Simulation summary

MgAgAl4 [C2/m, #12] by r2SCAN -> 4d-projected electron count per Ag site in the occupied bands 9.7, occupied Ag 4d band centre relative to EF -5.88 eV, 3p-projected electron count per Al site in the occupied bands 2.4, occupied Al 3p band centre relative to EF -4.03 eV
K2MnH5 [P4/mmm] by r2SCAN -> E(VB) − E(VB−1) in the spin channel of the valence-band maximum 2.93 eV
Au4SnSb3 [Imm2, #44] by r2SCAN -> orbital-resolved DOS at EF for Au 5d (eV⁻¹ per Au atom) 0.10, orbital-resolved DOS at EF for Sn 5s (eV⁻¹ per Sn atom) 0.087, orbital-resolved DOS at EF for Sn 5p (eV⁻¹ per Sn atom) 0.41, orbital-resolved DOS at EF for Sb 5s (eV⁻¹ per Sb atom) 0.040, orbital-resolved DOS at EF for Sb 5p (eV⁻¹ per Sb atom) 0.52
Sr2FeIrO6 [P2_1/c, #14] by r2SCAN+U -> 3d-projected electron count per Fe site in the occupied bands 5.7, occupied Fe 3d band centre relative to EF -6.44 eV, 5d-projected electron count per Ir site in the occupied bands 6.3, occupied Ir 5d band centre relative to EF -4.75 eV, 2p-projected electron count per O site in the occupied bands 5.1, occupied O 2p band centre relative to EF -3.74 eV
Rb3CoF6 [C2/m, #12] by r2SCAN+U -> V/N 18.2 Å³/atom
SrYS2 [R-3m] by r2SCAN -> C11 133 GPa, C12 35.3 GPa, C13 51.3 GPa, C33 123 GPa, C44 64.1 GPa, C14 22.0 GPa
Ta6Fe5Ru [Cmmm] by r2SCAN -> EFG Vzz (Ru) -1.49 ×10²¹ V/m², quadrupole asymmetry parameter for ruthenium 0.57, magnitude of CQ(Ru) 16.5 MHz, highest nuclear quadrupole resonance frequency of ruthenium 4.70 MHz
TiPdIn2 [P4/mmm, #123] by r2SCAN -> EFG Vzz (Ti) 3.77 ×10²¹ V/m², quadrupole asymmetry parameter for titanium 0.00, magnitude of CQ(Ti) 22.5 MHz, highest nuclear quadrupole resonance frequency of titanium 4.82 MHz, EFG Vzz (Pd) 3.22 ×10²¹ V/m², quadrupole asymmetry parameter for palladium 0.00
Ce2TaNbN6 [P2_1/c, #14] by HSE06 -> theoretical VBM–CBM gap 1.04 eV
Rb2K3AuP2 [P6_3/mmc, #194] by r2SCAN+rVV10 shifted to the HSE06 gap -> ordinary index no at 589 nm (E ⊥ c) 2.58, index of refraction along c at a wavelength of 589 nm 4.49
CaMgNi [P-62m, #189] by r2SCAN -> imaginary part of the interband dielectric function at 0.5 eV 75, imaginary part of the interband dielectric function at 0.75 eV 49, imaginary part of the interband dielectric function at 1 eV 46, imaginary part of the interband dielectric function at 1.25 eV 31, imaginary part of the interband dielectric function at 1.5 eV 23, imaginary part of the interband dielectric function at 2 eV 17
ScTiIrGa [P4mm, #99] by r2SCAN -> nearest-neighbour Ti–Ir distance 2.62 Å, nearest-neighbour Ti–Ga distance 2.73 Å, nearest-neighbour Sc–Ir distance 2.89 Å
Sc6WO12 [R-3, #148] by r2SCAN -> average net Bader charge per Sc atom 2.12 e, average net Bader charge per W atom 3.19 e, average net Bader charge per O atom -1.32 e
Tb3WO6(BO3) [P6_3, #173] by r2SCAN -> 5d-projected electron count per Tb site in the occupied bands 1.1, barycentre of the filled part of the Tb 5d band referenced to the valence band edge Ev -2.67 eV, 5d-projected electron count per W site in the occupied bands 3.0, barycentre of the filled part of the W 5d band referenced to the valence band edge Ev -4.07 eV, 2p-projected electron count per B site in the occupied bands 1.0, barycentre of the filled part of the B 2p band referenced to the valence band edge Ev -4.31 eV
LaCo2Ge2 [P4/nmm] by r2SCAN -> average Bader volume per La atom 20.3 Å^3, average Bader volume per Co atom 14.5 Å^3, average Bader volume per Ge atom 18.1 Å^3
KAgHgBr4 [P21/m] by r2SCAN+rVV10 -> V/N 30.4 Å³/atom